Simulation summary

[r2SCAN] Ba2Rh2Zn (R-3m): lattice constant a = 4.512 Å, lattice parameter c = 28.24 Å, density = 5.462 g cm⁻³, average distance from each atom to its closest neighbor = 2.660 Å, shortest center-to-vertex distance in the Rh coordination polyhedron = 2.611 Å, largest Rh–ligand distance in the first coordination shell = 2.734 Å
[mBEEF] CaSiAs2 (I-42d): computed band-gap energy = 1.54 eV